DFT results

formula; symmetry; functional; remark; mixing energy relative to Rb₂BaCd₂Se₄ and Rb₂BaCd₂S₄ in the C2/m structure [meV atom⁻¹]
Cd₂BaRb₂Se₃S; Cm, #8; TPSSh; doubtful: it includes the strain energy of another functional's geometry; 5.489